Computed values

* melt-quenched amorphous InGaZnO4 (quench rate 3 K/ps), O atom (bonded to 2 In and 2 Zn; 2.51 Å from the defect) at an O vacancy (charge 0; the missing O was bonded to 2 In and 1 Zn; nearest metals In at 1.8 Å, In at 1.9 Å, Zn at 2.0 Å, Ga at 3.0 Å and Zn at 3.4 Å): LAK on r2SCAN geometries (remark: such values missed their lab check; a learned potential made the glass) NQCC C_Q for ¹⁷O -4.31 MHz